First-principles data

| Compound | Space group | Method | Result | expt. |
|---|---|---|---|---|
| Pd4Se | P-421c | r²SCAN | density 10.59 g/cm³; energy above competing phases -7 meV/atom; cohesive energy 3.95 eV/atom; states at Fermi level 0.45 per eV per atom | density = 10.74 g/cm³ (pycnometry) |
| Sr2RhO3 (strontium rhodium oxide) | Immm | r2SCAN+rVV10 | density 6.09 g/cm³; energy above competing phases 19 meV/atom; cohesive energy 5.37 eV/atom | - |
| CsPN2 | Cmce | r²SCAN | density 4.38 g/cm³; energy above competing phases 27 meV/atom; cohesive energy 4.07 eV/atom | - |
| rhombohedral graphite (C) | - | r2SCAN+rVV10 | density 2.28 g/cm³; energy above competing phases 0 meV/atom; cohesive energy 7.71 eV/atom; states at Fermi level 0.00 per eV per atom | C (diamond, Fd-3m): cohesive energy = 717 kJ/mol (atomization energy); C (hexagonal diamond, P63/mmc): density = 3.51 g/cm³ (theoretical density) |
| BaMgSb2 (barium magnesium antimonide) | I4/mmm | r2SCAN+rVV10 | density 5.25 g/cm³; energy above competing phases 8 meV/atom; cohesive energy 3.34 eV/atom; states at Fermi level 0.16 per eV per atom | - |
| Ag5Te4 | I4/m | r2SCAN+rVV10 | density 8.14 g/cm³; energy above competing phases 60 meV/atom; cohesive energy 2.88 eV/atom; states at Fermi level 0.42 per eV per atom | - |
| Na2 Se3 Si1 | Cmc2_1 | r²SCAN | density 3.10 g/cm³; energy above competing phases 39 meV/atom; cohesive energy 3.38 eV/atom | - |
| Mg6 S1 Se5 | C2/m | r²SCAN | density 3.98 g/cm³; energy above competing phases 18 meV/atom; cohesive energy 3.65 eV/atom | - |
| Sr2HoNbO6 | I4/m | r²SCAN | density 6.26 g/cm³; energy above competing phases 15 meV/atom | - |
| MgTi4O8 (magnesium titanium oxide) | F-43m | GGA-PBEsol | density 3.87 g/cm³; energy above competing phases 52 meV/atom; states at Fermi level 0.48 per eV per atom | - |
| Hf3Si (hafnium silicide) | Cmcm | r²SCAN | density 11.76 g/cm³; energy above competing phases 84 meV/atom; cohesive energy 6.50 eV/atom; states at Fermi level 0.71 per eV per atom | - |
| AlZr3N2 (aluminum zirconium nitride) | P6_3/mmc | r²SCAN | density 6.11 g/cm³; energy above competing phases 47 meV/atom; cohesive energy 6.48 eV/atom; states at Fermi level 0.39 per eV per atom | - |
| Fe8Ga2Ge | C2/m | r²SCAN | density 8.04 g/cm³; energy above competing phases 44 meV/atom; cohesive energy 4.33 eV/atom; states at Fermi level 0.48 per eV per atom | - |
| Ta3C2 (tantalum carbide) | R-3m | r²SCAN | density 14.81 g/cm³; energy above competing phases 3 meV/atom; cohesive energy 8.53 eV/atom; states at Fermi level 0.24 per eV per atom | - |
| intermetallic Nd2Pt3Sn5 | Cmc2_1 | r²SCAN | density 10.81 g/cm³; energy above competing phases -3 meV/atom; states at Fermi level 0.26 per eV per atom | - |
| MgZn2Te3 (magnesium zinc telluride) | Imm2 | r²SCAN | density 4.92 g/cm³; energy above competing phases 14 meV/atom; cohesive energy 2.63 eV/atom | - |
| Th2PbC | P63/mmc | r²SCAN | density 11.06 g/cm³; energy above competing phases 15 meV/atom; cohesive energy 6.06 eV/atom; states at Fermi level 0.53 per eV per atom | - |
| RhP3 | Im-3 | r²SCAN | density 5.03 g/cm³; energy above competing phases -112 meV/atom; cohesive energy 4.57 eV/atom; states at Fermi level 0.05 per eV per atom | density = 5.05 g/cm³ (skutterudite, 298 K, X-ray density) |
| Zr5Al3N (zirconium aluminum nitride) | P6_3/mcm | r²SCAN | density 5.53 g/cm³; energy above competing phases 52 meV/atom; cohesive energy 5.69 eV/atom; states at Fermi level 0.62 per eV per atom | - |
| Ca3Mo2O7 (calcium molybdenum oxide) | Cc | r2SCAN+U | density 4.62 g/cm³; energy above competing phases 10 meV/atom | - |
| Pb3Ti2O7 (lead titanium oxide) | I4/mmm | r²SCAN | density 8.63 g/cm³; energy above competing phases 67 meV/atom; cohesive energy 5.40 eV/atom | - |
| orthorhombic SiAs2 | - | r2SCAN+D4 | density 4.20 g/cm³; energy above competing phases -30 meV/atom | density = 4.3 g/cm³ |
| intermetallic ScZrBi | I4/mmm | GGA-PBEsol | density 8.18 g/cm³; energy above competing phases -21 meV/atom; states at Fermi level 1.05 per eV per atom | - |
| Ca2MgWO6 (calcium magnesium tungsten oxide) | P2_1/c | r2SCAN+rVV10 | density 5.57 g/cm³; energy above competing phases -33 meV/atom; cohesive energy 6.24 eV/atom | - |
| Tb(SH)S | P21/m | r²SCAN | density 4.82 g/cm³; energy above competing phases 0 meV/atom | - |
| WNi6Al | P4/mmm | r²SCAN | density 10.35 g/cm³; energy above competing phases 24 meV/atom; cohesive energy 5.16 eV/atom; states at Fermi level 0.78 per eV per atom | - |
| Ga2 S1 Se2 | Imm2 | rev-vdW-DF2 | density 4.54 g/cm³; energy above competing phases 7 meV/atom | - |
| BaTb2Te4 (barium terbium telluride) | Pnma | r²SCAN | density 6.34 g/cm³; energy above competing phases -31 meV/atom | - |
| Hf2Te (hafnium telluride) | P6_3/mmc | optB86b-vdW | density 11.58 g/cm³; energy above competing phases 70 meV/atom; states at Fermi level 0.37 per eV per atom | - |
| LiFeSi | P21/m | r²SCAN | density 3.71 g/cm³; energy above competing phases 133 meV/atom; cohesive energy 3.77 eV/atom; states at Fermi level 0.43 per eV per atom | - |
| intermetallic Sc3Mo4 | I4/mmm | r²SCAN | density 6.56 g/cm³; energy above competing phases 30 meV/atom; states at Fermi level 0.83 per eV per atom | - |
| B2 TiZn | Pm-3m | r²SCAN | density 6.18 g/cm³; cohesive energy 3.31 eV/atom; states at Fermi level 0.226 per eV per atom | - |